Calculations on ScPt₂Cd (#119) (cell parameters taken from ScPt₂In) with AM05 yield a near-Fermi-level density of states (DOS, window half-width ≈ 0.2 eV) of 0.381 states/eV per atom and a ⟨v_F⟩ of 5.475 10⁵ m/s.
Calculations on SrAgSn (#194) with optB86b-vdW (remark: doubtful) yield a near-Fermi-level density of states (DOS, window half-width ≈ 0.2 eV) of 0.724 states/eV per atom.
Calculations on Cd₃STe₂ (#164) with vdW-DF-cx yield a near-Fermi-level density of states (DOS, window half-width ≈ 0.2 eV) of 0.328 states/eV per atom.
Calculations on Cu₃SbS₂Te₂ (#35) with DFT (LDA) yield a near-Fermi-level density of states (DOS, window half-width ≈ 0.2 eV) of 0.288 states/eV per atom.